DFT results

HSE06 on r2SCAN geometries predicts that an In atom (bonded to 5 O; 3.30 Å from the defect) at interstitial H (charge +1; as a hydroxyl; nearest metals Ga at 2.5 Å, Zn at 2.7 Å, Zn at 2.7 Å, In at 2.8 Å and Zn at 2.8 Å) in melt-quenched amorphous InGaZnO4 (quench rate 3 K/ps) (remark: such values missed their lab check, which had only other elements; a learned potential made the glass) has a ¹¹⁵In quadrupolar coupling constant C_Q of 147 MHz.